formula & space group & case & theory & result \\
\hline
Au2Cu2In3Sn & Pmm2 & +2% biaxial strain in the (010) plane & DFT-r2SCAN & longest distance from Cu to its first shell of neighbours 3.159 Å; strain normal to the (010) plane -3.237 % \\
monoclinic HfO7TiY2 & Cm & under biaxial strain of -2% in the (010) plane & GW (G0W0 from PBE) & computed band gap 5.99 eV \\